Calculations on LaLuAl2O6 (R32, no. 155) with PBE (remark: doubtful) yield a mean distance from the Lu site to its 3 nearest neighbours of 2.218 Å.